Simulation summary

| crystal | space group | functional | remark | mean density of states in a window of roughly ±0.2 eV centred on E<sub>F</sub> [states/eV per atom] |
|---|---|---|---|---|
| tetragonal AuCoLa<sub>2</sub>C | P4/mmm | r²SCAN | doubtful: the average over energy may be far from the value at the Fermi level itself, and can even change the other way | 0.524 |